Q: What does r2SCAN and r2SCAN+rVV10 give for monoclinic BaAg2GeSeS3 (space group Cm)?
A: The refractive index for light polarized at θ = 87° from z and φ = 180° from x is 2.358, the refractive index for light polarized along the b axis is 2.584 and the refractive index for light polarized at θ = 3° from z and φ = 0° from x is 2.611.

Q: What does DFT-r2SCAN give for tetragonal PbTiO3 (space group P4mm)?
A: The n (E ⊥ c) is 2.458 and the refractive index for light polarized along the c axis is 2.394.
Experimentally, it has a refractive index of 2.6676 (at 632.8 nm, in the basal plane, 298 K) and a refractive index of 2.6594 (at 632.8 nm, along c, 298 K).

Task: estimate the DFT-r2SCAN result for tetragonal In2GeTe4 (space group I-4).
Answer: n (E ⊥ c) 3.287 and refractive index for light polarized along the c axis 3.299

Q: What does DFT-r2SCAN give for Ga2Se2S (space group Cc)?
A: The refractive index for light polarized at θ = 74° from z and φ = 0° from x is 2.459, the refractive index for light polarized along the b axis is 2.514 and the refractive index for light polarized at θ = 16° from z and φ = 180° from x is 2.527.